Relaxed structures from a DFT study of an N vacancy near the interface of Si3N4 on GaN(1-100)

They can include metastable forms and reference structures, such as a clean host or a free molecule. Learned potentials proposed many of the starting structures, and made any amorphous part.

A periodic cell (Ga80H18N149Si50, net moment 1 μB), relaxed in r2SCAN:
297
Lattice="12.7344 0 0 0 10.3688 0 -0.7444 -0.0573 24.4299" pbc="T T T"
H 7.714 9.896 -0.002
Ga 4.679 2.4 0.443
Ga 7.786 2.575 0.447
Ga 10.939 2.432 0.531
N 4.551 4.446 0.526
N 1.419 9.59 0.616
Ga 1.457 2.513 0.655
N 1.281 4.558 0.696
N 7.686 4.592 0.706
N 10.841 9.679 0.695
N 10.822 4.449 0.764
Ga 1.274 7.672 0.919
Ga 4.55 7.731 0.935
Ga 10.831 7.714 0.939
N 4.735 9.67 0.854
Ga 7.708 7.698 0.971
N 7.771 9.635 0.983
N 9.337 1.94 1.545
Ga 12.537 10.323 1.523
N 3.086 1.901 1.581
N 12.538 1.909 1.56
N 6.256 1.963 1.562
Ga 2.946 5.116 1.566
Ga 3.028 10.31 1.637
Ga 9.354 0.002 1.74
Ga 6.092 5.107 1.688
Ga 12.441 5.13 1.708
Ga 6.218 0.026 1.798
Ga 9.268 5.123 1.755
N 6.096 7.04 1.844
N 2.911 7.063 1.757
N 9.278 7.062 1.885
N 12.411 7.089 1.856
Ga 3.011 2.53 3.418
Ga 6.19 2.544 3.429
Ga 9.336 2.549 3.449
Ga 12.521 2.532 3.44
N 2.947 4.481 3.418
N 12.524 9.711 3.425
N 6.131 4.481 3.508
N 12.491 4.484 3.533
N 2.973 9.652 3.47
N 9.296 4.489 3.57
Ga 2.945 7.683 3.583
Ga 6.118 7.698 3.636
Ga 12.478 7.753 3.626
N 6.171 9.666 3.587
N 9.355 9.707 3.557
Ga 9.308 7.745 3.653
N 4.593 1.869 4.334
N 1.401 1.92 4.368
N 7.757 1.924 4.412
N 10.934 1.924 4.396
Ga 1.381 5.13 4.417
Ga 1.38 10.334 4.379
Ga 4.551 10.309 4.42
Ga 10.962 10.344 4.426
Ga 4.515 5.005 4.479
Ga 7.699 5.148 4.481
Ga 10.907 5.143 4.471
N 4.521 7.009 4.534
N 1.348 7.087 4.491
N 7.714 7.096 4.54
N 10.9 7.098 4.539
Ga 7.758 10.344 4.47
Ga 4.558 2.642 6.139
Ga 1.404 2.578 6.23
N 1.381 9.711 6.23
Ga 7.727 2.587 6.266
Ga 10.933 2.564 6.258
N 1.46 4.532 6.279
N 7.646 4.537 6.322
N 10.913 4.515 6.309
Ga 1.366 7.747 6.306
Ga 10.908 7.744 6.349
Ga 4.544 7.757 6.326
Ga 7.724 7.765 6.347
N 4.544 9.709 6.257
N 7.746 9.723 6.29
N 10.952 9.706 6.268
Ga 2.963 0 7.164
Ga 6.132 0.016 7.152
Ga 9.351 -0.013 7.171
N -0.189 1.935 7.179
N 9.333 1.943 7.189
N 3.005 1.971 7.161
N 6.112 1.99 7.18
Ga -0.185 5.146 7.197
Ga 3.099 5.189 7.246
Ga 9.287 5.154 7.23
N -0.22 7.099 7.221
N 2.951 7.14 7.233
N 9.306 7.105 7.249
Ga -0.189 10.347 7.184
Ga 6.034 5.211 7.291
N 6.136 7.161 7.261
Ga -0.187 2.549 9.043
Ga 2.993 2.597 9.024
Ga 9.344 2.568 9.046
N -0.203 4.499 9.032
Ga -0.239 7.739 9.042
N -0.179 9.695 9.021
N 2.964 9.738 9.003
N 9.344 9.696 8.981
N 6.149 9.76 8.969
Ga 6.154 2.61 9.058
N 2.993 4.54 9.084
N 6.152 4.547 9.109
N 9.293 4.515 9.067
Ga 9.287 7.742 9.078
Ga 2.956 7.782 9.054
Ga 6.135 7.805 9.09
Ga 7.757 0.002 9.871
Ga 4.567 0.055 9.874
Ga 10.915 5.108 9.943
N 1.355 7.108 9.946
N 10.894 7.061 9.936
Ga 10.937 10.303 9.904
N 1.424 1.923 9.981
N 10.949 1.889 9.96
N 4.556 2.008 10.011
N 7.757 1.962 9.988
Ga 1.378 5.148 9.966
Ga 4.58 5.193 10.044
N 4.537 7.148 9.989
N 7.696 7.127 10.043
Ga 1.399 10.339 9.988
Ga 7.721 5.175 10.058
N 7.757 9.7 11.637
N 4.616 9.794 11.643
N 10.904 4.412 11.748
N 10.948 9.598 11.684
Ga 1.462 2.537 11.828
Ga 10.977 2.469 11.819
N 1.407 4.482 11.788
Ga 1.297 7.748 11.751
Ga 10.834 7.656 11.759
Ga 4.489 7.837 11.789
Ga 7.799 2.612 11.855
Ga 4.567 2.689 11.875
N 4.61 4.635 11.904
N 7.664 4.563 11.915
Ga 7.654 7.777 11.901
N 1.435 9.705 11.85
Ga 6.226 0.064 12.547
N 6.176 1.985 12.649
N -0.302 6.973 12.632
Ga 9.361 10.158 12.617
N -0.094 1.86 12.742
Ga -0.235 4.971 12.709
N 2.855 7.117 12.707
Ga -0.228 10.257 12.744
Ga 3.139 -0.02 12.766
N 9.384 1.747 12.784
Ga 9.339 4.971 12.791
Ga 2.94 5.182 12.775
N 9.275 6.955 12.768
N 6.004 7.385 12.941
N 3.035 1.941 12.976
Ga 6.126 5.314 13.052
H 6.171 2.166 13.655
N 3.842 9.184 14.148
H 11.971 9.899 14.132
Si 2.671 7.999 14.232
N 8.966 9.214 14.206
N -0.312 4.047 14.347
Si -0.296 7.43 14.3
N 9.302 3.892 14.37
N 3.16 4.358 14.424
Si 9.282 7.557 14.446
Si 5.455 8.571 14.363
N 6.371 9.988 14.375
Si 9.583 2.202 14.506
Si -0.104 2.386 14.453
Si 2.911 2.67 14.648
N 1.057 8.461 14.617
N 6.022 5.007 14.996
N 10.885 7.527 14.969
N 11.169 1.782 15.12
Si 7.878 10.055 15.186
N 1.401 2.147 15.391
N 0.292 6.288 15.413
H 11.172 0.863 15.549
Si 4.476 4.429 15.525
N 8.427 6.335 15.494
N 8.582 1.243 15.625
N 2.88 7.155 15.687
N 4.275 2.656 15.801
Si -0.358 4.827 15.847
N 5.575 7.585 15.757
Si 9.181 4.693 15.855
Si 6.766 6.319 16.037
H 10.941 7.299 15.955
Si 1.276 7.444 16.092
H 7.328 3.525 16.446
N 10.779 4.856 16.513
N 7.693 9.054 16.545
Si 4.195 7.119 16.692
H 6.716 8.817 16.69
N 2.227 0.106 16.892
N 8.25 3.571 16.881
N 4.262 5.375 16.988
Si 1.616 1.753 17.136
H 1.59 4.864 17.11
N 0.647 4.506 17.231
Si 8.648 1.894 17.296
Si 4.425 2.238 17.465
N 0.793 8.016 17.567
H 9.908 9.773 17.577
Si 1.038 9.717 17.848
N 6.613 6.259 17.898
Si 8.535 9.471 17.949
N 12.044 9.947 17.936
N 4.785 0.595 18.022
N 2.849 2.516 18.136
Si 10.86 5.345 18.123
N 3.843 8.097 18.082
Si 3.429 9.84 18.099
N 5.623 3.288 18.232
Si 5.372 5.09 18.249
N 7.74 0.671 18.305
N 0.233 2.002 18.266
N 10.1 2.12 18.276
N 10.899 7.039 18.299
Si 12.079 8.21 18.465
Si 11.499 1.046 18.703
Si 0.37 3.704 18.721
H 2.324 6.197 18.857
Si 6.21 0.272 19.025
N 9.33 5.134 18.976
N 8.461 8.082 18.965
N 11.577 4.227 19.241
N 2.086 9.844 19.236
Si 6.861 7.508 19.277
Si 9.963 3.522 19.412
Si 9.535 6.842 19.391
Si 3.415 6.994 19.411
N 6.042 9.003 19.41
N 4.754 5.844 19.707
Si 5.799 2.768 19.902
Si 2.76 2.88 19.858
N 1.569 4.165 19.913
H 7.513 4.35 19.891
N -0.151 8.355 20.075
H 5.326 8.93 20.129
N 11.037 0.443 20.357
N 6.015 1.171 20.505
N 4.315 3.259 20.499
Si 1.48 8.921 20.515
N 6.963 3.836 20.583
N 2.818 7.826 20.814
N 9.452 2.828 20.932
N 2.113 1.807 21.002
H 12.065 3.356 20.958
N 9.975 6.881 21.011
N 6.883 7.21 21.002
Si 4.772 4.792 21.112
H 10.684 6.171 21.215
Si 11.867 9.493 21.165
H 7.031 6.252 21.284
H 2.772 1.138 21.377
N -0.639 2.521 21.532
Si 1.739 4.971 21.464
Si 10.616 1.698 21.551
N 0.689 9.772 21.802
Si 8.024 3.227 21.877
N 3.34 5.198 21.879
Si 0.949 2.309 22.146
Si 5.883 0.999 22.292
N 1.146 6.381 22.355
Si 9.781 7.817 22.392
Si 6.933 8.253 22.443
H 11.546 3.884 22.477
Si 2.61 7.44 22.505
N 10.978 9.048 22.537
N 8.51 9.021 22.644
N 1.201 3.907 22.66
N 5.573 4.835 22.687
N 5.735 9.573 22.664
N 7.116 2.092 22.902
N 8.44 4.595 22.862
N 11.436 4.829 22.864
N 2.678 9.17 23.11
N 10.138 1.312 23.194
N 4.421 1.241 23.294
Si 0.316 5.185 23.427
Si 4.064 5.275 23.432
Si 9.83 10.012 23.387
Si 1.203 10.065 23.381
Si 6.983 5.321 23.529
Si 4.178 9.907 23.528
N 0.999 1.374 23.555
Si 9.942 5.146 23.59
N 9.889 6.81 23.739
N 3.732 6.907 23.683
N 6.886 7.019 23.653
H 0.012 6.788 24.099

A periodic cell (Ga80H18N149Si50, charge -2, net moment 1 μB), relaxed in r2SCAN:
297
Lattice="12.7344 0 0 0 10.3688 0 -0.7444 -0.0573 24.4299" pbc="T T T"
Ga 4.681 2.389 0.439
Ga 7.79 2.567 0.446
Ga 10.942 2.431 0.544
N 4.552 4.437 0.504
N 1.416 9.579 0.6
Ga 1.454 2.506 0.657
N 1.272 4.552 0.683
N 7.695 4.586 0.685
N 10.841 9.674 0.688
N 10.822 4.448 0.761
N 4.741 9.658 0.839
Ga 1.275 7.665 0.927
Ga 4.552 7.719 0.936
Ga 10.831 7.708 0.948
Ga 7.708 7.69 0.976
N 7.777 9.626 0.974
N 6.263 1.941 1.531
N 9.339 1.934 1.54
Ga 12.539 10.316 1.532
N 3.084 1.885 1.555
N 12.54 1.902 1.559
Ga 2.945 5.099 1.567
Ga 3.031 10.295 1.643
Ga 9.355 -0.004 1.747
Ga 6.097 5.094 1.678
Ga 12.445 5.122 1.723
N 2.913 7.049 1.744
Ga 6.221 0.007 1.802
Ga 9.265 5.114 1.766
N 6.098 7.027 1.834
N 9.277 7.055 1.884
N 12.413 7.085 1.857
Ga 3.019 2.511 3.406
Ga 6.193 2.52 3.41
N 2.943 4.459 3.384
N 12.526 9.701 3.423
Ga 9.336 2.543 3.46
Ga 12.53 2.526 3.453
N 6.16 4.453 3.46
N 12.498 4.478 3.54
N 2.969 9.614 3.458
N 9.299 4.482 3.575
Ga 2.96 7.641 3.593
Ga 6.107 7.655 3.648
Ga 12.485 7.743 3.636
N 6.181 9.625 3.576
N 9.358 9.697 3.556
Ga 9.304 7.734 3.661
N 4.601 1.797 4.262
N 1.409 1.908 4.365
N 7.757 1.911 4.407
N 10.937 1.917 4.397
Ga 1.408 5.111 4.435
Ga 1.389 10.323 4.38
Ga 4.555 10.271 4.404
Ga 10.964 10.338 4.43
Ga 4.538 4.869 4.528
Ga 7.681 5.128 4.495
Ga 10.911 5.135 4.482
N 4.523 6.952 4.545
N 1.351 7.072 4.492
N 7.716 7.08 4.544
N 10.902 7.092 4.539
Ga 7.753 10.331 4.47
Ga 4.549 2.714 6.044
Ga 1.428 2.593 6.236
N 1.381 9.71 6.228
N 4.542 9.698 6.247
Ga 7.704 2.6 6.268
Ga 10.934 2.569 6.263
N 1.503 4.542 6.302
N 7.603 4.546 6.34
N 10.913 4.518 6.32
Ga 1.372 7.742 6.312
Ga 4.542 7.742 6.33
N 7.743 9.725 6.29
N 10.951 9.704 6.272
Ga 10.908 7.74 6.352
Ga 7.716 7.762 6.352
Ga 6.118 0.031 7.141
Ga -0.184 -0.016 7.178
Ga 2.971 0.013 7.155
Ga 9.345 -0.007 7.166
N -0.183 1.941 7.179
N 9.327 1.949 7.187
N 3.023 1.977 7.154
N 6.089 1.999 7.164
Ga -0.158 5.143 7.193
Ga 9.257 5.152 7.224
N 12.513 7.099 7.224
Ga 3.238 5.206 7.309
Ga 5.887 5.23 7.315
N 9.305 7.107 7.251
N 2.938 7.167 7.251
N 6.145 7.19 7.275
Ga -0.184 2.556 9.038
Ga 2.996 2.612 9.013
Ga 6.145 2.626 9.037
Ga 9.338 2.577 9.039
N -0.205 4.506 9.041
Ga -0.238 7.744 9.039
N -0.18 9.701 9.024
N 9.341 9.703 8.984
N 2.965 9.752 9.01
N 6.145 9.777 8.972
N 9.291 4.523 9.074
Ga 9.283 7.747 9.074
Ga 2.953 7.796 9.057
Ga 6.134 7.819 9.086
N 2.976 4.542 9.158
N 6.159 4.553 9.151
Ga 7.752 0.014 9.864
Ga 4.565 0.07 9.873
Ga 10.913 5.116 9.935
N 10.891 7.069 9.942
Ga 10.935 10.312 9.895
Ga 1.4 -0.018 9.983
N 1.423 1.93 9.987
N 10.947 1.897 9.963
N 4.555 2.018 10.018
N 7.753 1.97 9.988
Ga 1.37 5.156 9.98
N 1.349 7.119 9.959
N 4.537 7.157 10
Ga 4.579 5.195 10.061
Ga 7.718 5.183 10.058
N 7.697 7.137 10.055
N 7.753 9.711 11.641
N 10.945 9.61 11.685
N 4.614 9.805 11.652
Ga 10.973 2.479 11.811
Ga 1.462 2.551 11.823
Ga 7.793 2.625 11.841
N 10.9 4.423 11.754
N 1.395 4.495 11.816
Ga 10.832 7.667 11.756
Ga 1.294 7.76 11.752
Ga 4.488 7.847 11.786
Ga 4.566 2.701 11.866
N 4.61 4.647 11.935
N 7.665 4.576 11.932
Ga 7.651 7.786 11.898
N 1.435 9.716 11.859
Ga 6.224 0.078 12.546
N -0.308 6.989 12.647
Ga 9.357 10.17 12.609
N -0.095 1.871 12.748
N 6.175 1.997 12.652
Ga -0.244 4.983 12.715
N 2.851 7.13 12.719
Ga -0.231 10.269 12.734
Ga 3.136 -0.008 12.768
N 9.382 1.756 12.789
Ga 9.338 4.98 12.79
Ga 2.935 5.192 12.783
N 9.276 6.965 12.78
N 3.034 1.952 12.988
N 6.001 7.4 12.955
Ga 6.127 5.321 13.053
H 6.172 2.184 13.657
H 11.982 9.902 14.128
Si 2.67 8.012 14.235
N 3.841 9.199 14.164
N 8.973 9.228 14.21
Si -0.301 7.446 14.309
N 9.305 3.9 14.379
N -0.318 4.052 14.357
N 3.149 4.371 14.442
Si 9.284 7.57 14.448
Si 5.455 8.579 14.361
N 6.371 9.997 14.38
Si 9.583 2.21 14.503
Si -0.107 2.393 14.452
Si 2.909 2.679 14.646
N 1.057 8.469 14.636
N 6.022 5.013 15.009
N 10.883 7.543 14.988
N 11.167 1.787 15.127
Si 7.879 10.064 15.183
N 1.399 2.154 15.398
N 0.285 6.298 15.422
H 11.169 0.858 15.532
Si 4.473 4.437 15.53
N 8.428 6.343 15.504
N 8.582 1.252 15.629
N 2.881 7.16 15.69
N 4.275 2.663 15.802
Si -0.359 4.833 15.85
N 5.579 7.596 15.765
Si 9.181 4.7 15.858
Si 6.765 6.323 16.037
H 10.936 7.299 15.97
Si 1.279 7.447 16.094
H 7.328 3.534 16.462
N 10.779 4.863 16.518
N 7.698 9.063 16.545
Si 4.196 7.126 16.693
H 6.723 8.81 16.682
N 2.229 0.11 16.894
N 8.253 3.579 16.891
N 4.261 5.383 16.994
Si 1.617 1.757 17.134
H 1.589 4.866 17.111
N 0.646 4.51 17.234
Si 8.653 1.9 17.294
Si 4.425 2.244 17.462
N 0.8 8.017 17.573
H 9.913 9.778 17.578
Si 1.042 9.719 17.849
N 6.614 6.263 17.903
Si 8.539 9.477 17.948
N 12.049 9.948 17.934
N 4.788 0.598 18.015
N 2.85 2.517 18.137
Si 10.862 5.35 18.125
N 3.844 8.102 18.084
Si 3.432 9.845 18.099
N 5.625 3.292 18.227
N 7.746 0.677 18.305
N 0.236 2.004 18.269
N 10.106 2.123 18.274
Si 5.372 5.095 18.251
N 10.902 7.044 18.3
Si 12.085 8.212 18.465
Si 11.502 1.047 18.705
Si 0.372 3.706 18.724
H 2.326 6.201 18.848
Si 6.213 0.276 19.018
N 9.335 5.138 18.978
N 8.468 8.086 18.962
N 11.579 4.233 19.239
N 2.089 9.848 19.237
Si 6.867 7.511 19.274
Si 9.968 3.524 19.412
Si 9.539 6.846 19.394
Si 3.414 6.996 19.411
N 6.048 9.007 19.401
N 4.749 5.844 19.707
Si 5.805 2.769 19.895
Si 2.762 2.884 19.859
N 1.574 4.17 19.907
H 7.522 4.348 19.88
N -0.146 8.353 20.073
H 5.346 8.936 20.134
N 11.033 0.432 20.349
N 6.015 1.17 20.494
N 4.321 3.258 20.49
Si 1.484 8.925 20.517
N 6.973 3.83 20.57
N 2.818 7.824 20.811
N 9.456 2.825 20.925
N 2.124 1.814 21.01
H 12.054 3.375 20.973
N 9.979 6.882 21.011
N 6.885 7.211 20.994
Si 4.765 4.79 21.111
H 10.672 6.158 21.223
Si 11.866 9.488 21.164
H 6.998 6.25 21.278
H 2.807 1.191 21.422
Si 10.616 1.691 21.544
N -0.637 2.512 21.499
Si 1.733 4.974 21.467
N 0.687 9.775 21.797
Si 8.027 3.225 21.872
N 3.335 5.178 21.879
Si 0.941 2.312 22.142
Si 5.884 0.996 22.285
N 1.148 6.386 22.352
Si 9.783 7.813 22.396
Si 6.938 8.251 22.443
H 11.534 3.887 22.48
Si 2.608 7.447 22.508
N 10.981 9.041 22.534
N 1.177 3.912 22.648
N 8.514 9.019 22.633
N 5.738 9.568 22.649
N 5.577 4.843 22.671
N 8.444 4.598 22.844
N 11.427 4.837 22.846
N 7.117 2.089 22.885
N 2.677 9.174 23.094
N 10.139 1.306 23.179
N 4.416 1.234 23.268
Si 0.304 5.193 23.433
Si 4.065 5.272 23.428
Si 9.835 10.009 23.389
Si 1.199 10.066 23.381
N 0.984 1.373 23.544
Si 6.989 5.319 23.523
Si 4.181 9.902 23.522
Si 9.939 5.144 23.594
N 6.892 7.017 23.646
N 9.889 6.808 23.74
N 3.739 6.909 23.669
H -0.005 6.762 24.109
H 6.979 9.837 24.423

A periodic cell (Ga80H18N149Si50, charge -4, net moment 1 μB), relaxed in r2SCAN:
297
Lattice="12.7344 0 0 0 10.3688 0 -0.7444 -0.0573 24.4299" pbc="T T T"
Ga 4.687 2.41 0.453
Ga 7.795 2.582 0.457
N 4.562 4.458 0.496
Ga 10.952 2.446 0.555
N 1.417 9.589 0.589
Ga 1.466 2.523 0.678
N 1.285 4.566 0.687
N 7.715 4.601 0.658
N 10.842 9.683 0.68
N 10.833 4.461 0.751
N 4.745 9.676 0.833
Ga 1.278 7.676 0.926
Ga 4.557 7.733 0.936
Ga 10.836 7.718 0.95
Ga 7.714 7.706 0.971
N 7.781 9.641 0.968
N 9.346 1.943 1.535
N 6.267 1.954 1.528
Ga 12.544 10.324 1.539
N 3.095 1.915 1.568
N 12.548 1.909 1.56
Ga 2.962 5.108 1.611
Ga 9.358 0.008 1.75
Ga 6.117 5.109 1.665
Ga 12.457 5.129 1.729
N 2.915 7.065 1.725
Ga 3.037 10.33 1.655
Ga 6.225 0.028 1.807
Ga 9.274 5.123 1.764
N 6.109 7.046 1.818
N 9.283 7.066 1.876
N 12.418 7.094 1.851
Ga 6.182 2.536 3.436
N 3.004 4.491 3.427
N 6.229 4.453 3.408
N 12.524 9.7 3.419
Ga 12.541 2.531 3.466
Ga 3.05 2.554 3.452
Ga 9.338 2.554 3.467
N 12.515 4.479 3.532
N 2.96 9.642 3.451
N 9.329 4.49 3.559
Ga 2.957 7.672 3.58
Ga 6.117 7.69 3.638
Ga 12.494 7.741 3.64
N 6.186 9.654 3.572
N 9.363 9.699 3.55
Ga 9.31 7.736 3.661
N 4.607 1.815 4.296
N 1.412 1.906 4.372
N 7.765 1.913 4.402
N 10.94 1.916 4.396
Ga 1.442 5.097 4.445
Ga 1.388 10.325 4.387
Ga 4.551 10.291 4.423
Ga 10.965 10.338 4.431
Ga 7.701 5.127 4.492
Ga 10.931 5.128 4.483
N 1.357 7.062 4.478
N 4.522 7.058 4.494
N 7.724 7.089 4.534
N 10.909 7.088 4.534
Ga 7.757 10.344 4.47
Ga 4.721 4.964 4.655
Ga 4.422 2.784 6.15
N 1.355 9.658 6.219
Ga 1.407 2.564 6.256
Ga 7.692 2.593 6.269
Ga 10.921 2.559 6.269
N 1.43 4.505 6.295
N 7.708 4.521 6.318
N 10.921 4.505 6.317
Ga 1.383 7.691 6.311
Ga 4.54 7.72 6.32
Ga 7.719 7.77 6.347
N 4.522 9.686 6.256
N 7.737 9.732 6.286
N 10.941 9.692 6.269
Ga 10.911 7.73 6.351
Ga 6.096 0.032 7.138
Ga 5.883 5.245 7.105
Ga 9.337 -0.015 7.166
N -0.217 1.911 7.189
N 2.913 1.851 7.227
N 9.319 1.932 7.192
N 6.072 1.993 7.16
Ga -0.169 5.121 7.196
Ga 9.285 5.141 7.221
N 2.947 7.084 7.234
N 9.31 7.102 7.248
N 12.506 7.078 7.227
Ga -0.191 10.329 7.177
Ga 2.934 10.31 7.176
Ga 3.261 5.023 7.283
N 6.159 7.225 7.271
Ga -0.196 2.53 9.041
Ga 2.966 2.576 9.026
Ga 6.125 2.633 9.007
Ga 9.325 2.568 9.036
Ga -0.243 7.722 9.036
Ga 2.951 7.725 9.032
N -0.192 9.678 9.028
N 2.953 9.681 9.034
N 9.331 9.69 8.987
N 6.135 9.769 8.975
N -0.221 4.481 9.052
N 9.292 4.513 9.077
N 6.151 4.556 9.076
Ga 9.275 7.735 9.069
Ga 6.129 7.805 9.072
N 2.946 4.5 9.212
Ga 4.55 0.046 9.866
Ga 7.737 0.009 9.856
Ga 10.904 5.1 9.939
N 10.884 7.054 9.947
Ga 10.926 10.298 9.892
N 1.396 1.895 10.016
N 10.932 1.881 9.972
N 4.546 1.992 10.015
N 7.739 1.963 9.982
Ga 1.353 5.13 9.992
Ga 4.582 5.168 10.011
Ga 7.69 5.168 10.016
N 1.337 7.09 9.963
N 4.539 7.13 9.997
Ga 1.394 10.319 9.983
N 7.692 7.125 10.053
N 7.745 9.702 11.64
Ga 1.288 7.744 11.744
N 10.936 9.601 11.69
N 4.604 9.789 11.656
Ga 1.45 2.537 11.83
Ga 10.961 2.468 11.811
Ga 7.779 2.619 11.822
Ga 4.556 2.69 11.845
N 10.891 4.412 11.766
N 1.374 4.48 11.841
Ga 10.825 7.658 11.752
Ga 4.482 7.829 11.768
N 4.61 4.637 11.921
N 7.655 4.569 11.919
Ga 7.64 7.773 11.884
N 1.423 9.697 11.872
Ga 6.214 0.071 12.536
N 6.165 1.988 12.646
Ga 9.344 10.163 12.604
Ga -0.257 4.975 12.723
N -0.318 6.982 12.656
N 2.845 7.117 12.721
Ga -0.241 10.258 12.735
Ga 3.127 -0.02 12.765
N 9.37 1.747 12.798
N -0.107 1.859 12.766
Ga 9.322 4.971 12.778
Ga 2.936 5.175 12.763
N 9.266 6.958 12.785
N 3.028 1.94 13
Ga 6.119 5.309 13.033
N 5.99 7.397 12.957
H 6.163 2.18 13.649
H 11.972 9.888 14.132
Si 2.666 8.002 14.229
N 3.833 9.191 14.174
N 8.97 9.227 14.217
Si -0.309 7.445 14.312
Si 5.449 8.57 14.349
N 9.297 3.897 14.383
N -0.328 4.046 14.371
N 3.148 4.368 14.44
Si 9.278 7.567 14.444
N 6.363 9.992 14.378
Si 9.574 2.206 14.501
Si -0.118 2.387 14.46
Si 2.905 2.675 14.642
N 1.053 8.464 14.643
N 6.021 5.007 15.013
N 10.874 7.541 14.994
N 11.156 1.785 15.141
Si 7.868 10.062 15.18
N 1.394 2.159 15.407
N 0.273 6.299 15.434
H 11.155 0.845 15.521
Si 4.47 4.436 15.527
N 8.425 6.342 15.512
N 8.571 1.251 15.633
N 2.876 7.151 15.69
N 4.271 2.663 15.807
N 5.577 7.593 15.764
Si 9.177 4.7 15.857
Si -0.364 4.831 15.855
Si 6.759 6.316 16.03
H 10.926 7.295 15.975
Si 1.275 7.446 16.093
H 7.326 3.539 16.477
N 10.774 4.864 16.523
N 7.687 9.069 16.549
Si 4.193 7.127 16.688
H 6.717 8.796 16.677
N 2.233 0.115 16.894
N 8.254 3.58 16.9
N 4.256 5.385 16.995
Si 1.618 1.764 17.136
H 1.588 4.867 17.108
N 0.645 4.514 17.24
Si 8.656 1.901 17.293
Si 4.424 2.249 17.463
N 0.806 8.021 17.576
H 9.91 9.781 17.572
Si 1.047 9.722 17.848
N 6.613 6.265 17.905
Si 8.536 9.48 17.943
N 12.054 9.953 17.932
N 4.79 0.603 18.01
N 2.851 2.52 18.143
Si 10.863 5.356 18.125
N 3.844 8.107 18.08
Si 3.435 9.85 18.096
N 5.625 3.298 18.224
N 7.751 0.682 18.309
N 0.24 2.008 18.276
N 10.112 2.126 18.271
Si 5.369 5.1 18.251
N 10.907 7.05 18.302
Si 12.092 8.217 18.468
Si 11.507 1.05 18.705
Si 0.376 3.711 18.73
H 2.325 6.212 18.85
Si 6.215 0.283 19.015
N 9.339 5.145 18.98
N 8.47 8.088 18.956
N 11.582 4.24 19.238
N 2.094 9.858 19.235
Si 6.869 7.515 19.269
Si 9.974 3.528 19.411
Si 9.542 6.852 19.395
Si 3.414 7.005 19.411
N 6.05 9.012 19.393
N 4.745 5.849 19.706
Si 5.813 2.776 19.892
Si 2.766 2.893 19.866
N 1.579 4.181 19.908
H 7.532 4.353 19.869
N -0.137 8.361 20.074
H 5.364 8.944 20.141
N 11.037 0.433 20.343
N 6.014 1.176 20.486
N 4.329 3.267 20.485
Si 1.491 8.941 20.522
N 6.987 3.831 20.558
N 2.824 7.836 20.809
N 9.465 2.829 20.918
N 2.143 1.829 21.029
H 12.057 3.396 20.993
N 9.987 6.893 21.007
N 6.887 7.221 20.987
Si 4.763 4.798 21.112
H 10.673 6.164 21.226
Si 11.871 9.493 21.166
H 6.965 6.259 21.276
H 2.854 1.264 21.481
Si 10.625 1.695 21.54
N -0.625 2.511 21.479
Si 1.734 4.988 21.473
N 0.689 9.791 21.796
Si 8.036 3.232 21.867
N 3.337 5.175 21.883
Si 0.945 2.327 22.15
Si 5.888 1.008 22.284
N 1.161 6.405 22.354
Si 9.786 7.821 22.395
Si 6.944 8.264 22.44
H 11.54 3.903 22.49
Si 2.615 7.47 22.512
N 10.987 9.045 22.531
N 1.166 3.93 22.645
N 8.52 9.031 22.617
N 5.744 9.58 22.641
N 5.587 4.865 22.657
N 8.458 4.615 22.82
N 11.434 4.858 22.834
N 7.124 2.101 22.873
N 2.683 9.195 23.083
N 10.147 1.31 23.165
N 4.42 1.249 23.256
Si 0.309 5.215 23.447
Si 4.075 5.29 23.43
Si 9.842 10.018 23.387
Si 1.203 10.083 23.385
N 0.991 1.39 23.55
Si 7.004 5.332 23.51
Si 4.187 9.919 23.523
Si 9.947 5.154 23.591
N 6.905 7.03 23.636
N 9.891 6.819 23.735
N 3.76 6.933 23.655
H -0.024 6.755 24.111
H 6.985 9.86 24.419
